{"formula": "hexagonal La2O3", "sg": "P-3m1", "case": "Al on La's site next to Sr on La's site", "xc": "DFT-HSE06", "remark": "the host may rearrange around Al_La–Sr_La(+1)", "transition level ε(0/+1) measured from the VBM [eV]": 0.70, "transition level ε(0/+1) measured down from the CBM [eV]": 4.61}
{"formula": "BaPdTe", "sg": "I4_1md", "case": "N_{Te}", "xc": "r2SCAN+rVV10 with HSE06 band edges", "transition level ε(-1/0) measured from the VBM [eV]": 0.65, "transition level ε(-1/0) measured down from the CBM [eV]": 0.42}
{"formula": "cristobalite-like BPO4", "case": "C_{O}", "xc": "r2SCAN with HSE06 band edges", "transition level ε(+1/+2) measured from the VBM [eV]": 2.13, "transition level ε(+1/+2) measured down from the CBM [eV]": 7.38, "transition level ε(0/+1) measured from the VBM [eV]": 2.96, "transition level ε(0/+1) measured down from the CBM [eV]": 6.56, "transition level ε(-1/0) measured from the VBM [eV]": 5.45, "transition level ε(-1/0) measured down from the CBM [eV]": 4.07}
{"formula": "inverse spinel Zn2SnO4", "sg": "P4_122", "case": "Li_{Zn}, site 4a at 0 0.22 0", "xc": "r2SCAN with HSE06 band edges", "transition level ε(-1/0) measured from the VBM [eV]": 0.88, "transition level ε(-1/0) measured down from the CBM [eV]": 2.38}
{"formula": "Zn2Ti3O8", "sg": "P4_332", "case": "Li_{Zn}", "xc": "DD-RSH-CAM", "transition level ε(-1/0) measured from the VBM [eV]": 1.81, "transition level ε(-1/0) measured down from the CBM [eV]": 4.00}
{"formula": "KTP-type KSnO(PO4)", "case": "Sn_{K}, site 4a at 0.13 0.78 0.26", "xc": "r2SCAN with HSE06 band edges", "remark": "further charges may be stable", "transition level ε(+2/+3) measured from the VBM [eV]": 0.05, "transition level ε(+2/+3) measured down from the CBM [eV]": 5.14, "transition level ε(+1/+2) measured from the VBM [eV]": 0.72, "transition level ε(+1/+2) measured down from the CBM [eV]": 4.46}
{"formula": "Y3Au3Sb4", "sg": "I-43d", "case": "Au_{i}", "xc": "DD-RSH-CAM", "transition level ε(0/+1) measured from the VBM [eV]": 0.77, "transition level ε(0/+1) measured down from the CBM [eV]": 0.00}
{"formula": "monoclinic ZrO2", "case": "Ru_{Zr}", "xc": "DFT-HSE06", "remark": "further charges may be stable", "transition level ε(+2/+3) measured from the VBM [eV]": 0.01, "transition level ε(+2/+3) measured down from the CBM [eV]": 5.25, "transition level ε(+1/+2) measured from the VBM [eV]": 0.45, "transition level ε(+1/+2) measured down from the CBM [eV]": 4.80, "transition level ε(0/+1) measured from the VBM [eV]": 2.24, "transition level ε(0/+1) measured down from the CBM [eV]": 3.02}
{"formula": "3C-SiC", "case": "Na_{Si}", "xc": "DFT-HSE06", "remark": "further charges may be stable", "transition level ε(-1/0) measured from the VBM [eV]": 1.68, "transition level ε(-1/0) measured down from the CBM [eV]": 0.55, "transition level ε(-2/-1) measured from the VBM [eV]": 1.98, "transition level ε(-2/-1) measured down from the CBM [eV]": 0.25}
{"formula": "ordered ZnSe0.75S0.25", "sg": "P-43m", "case": "V_{Se}", "xc": "DD-RSH-CAM", "transition level ε(0/+2) measured from the VBM [eV]": 1.73, "transition level ε(0/+2) measured down from the CBM [eV]": 1.48, "transition level ε(-1/0) measured from the VBM [eV]": 2.80, "transition level ε(-1/0) measured down from the CBM [eV]": 0.42, "transition level ε(-2/-1) measured from the VBM [eV]": 2.95, "transition level ε(-2/-1) measured down from the CBM [eV]": 0.27}
{"formula": "X1-Y2SiO5", "case": "Mg_{Y}, site 4e at 0.03 0.13 0.23", "xc": "DD-RSH-CAM", "transition level ε(+1/+2) measured from the VBM [eV]": 1.89, "transition level ε(+1/+2) measured down from the CBM [eV]": 6.28, "transition level ε(-1/+1) measured from the VBM [eV]": 2.19, "transition level ε(-1/+1) measured down from the CBM [eV]": 5.99}
{"formula": "α-quartz SiO2", "sg": "P3_221", "case": "V_{Si}–Li_{i} complex", "xc": "DFT-r2SCAN", "remark": "the host may rearrange around v_Si–Li_i(0); the host may rearrange around v_Si–Li_i(-1)", "transition level ε(-1/0) measured from the VBM [eV]": 1.94}